Simulation summary

full-Heusler Ni<sub>2</sub>MnSn was studied in DFT-r2SCAN, where its density equals 8.85 g/cm³, its energy above competing phases equals 14 meV/atom, its cohesive energy equals 4.16 eV/atom and its states at Fermi level equals 0.50 per eV per atom.

Within r2SCAN+rVV10, Pb<sub>3</sub>WO<sub>6</sub> (C2/c) is found to have a density of 9.15 g/cm³, an energy above competing phases of 7 meV/atom and a cohesive energy of 5.26 eV/atom.

Within DFT-r2SCAN, Y3Pd3Ga8 (Immm) is found to have a density of 7.51 g/cm³, an energy above competing phases of -1 meV/atom, a cohesive energy of 4.16 eV/atom and a states at Fermi level of 0.37 per eV per atom.

LaAuCd (P-62m) was studied in DFT-r2SCAN, where its density equals 9.84 g/cm³, its energy above competing phases equals -29 meV/atom, its cohesive energy equals 3.54 eV/atom and its states at Fermi level equals 0.81 per eV per atom.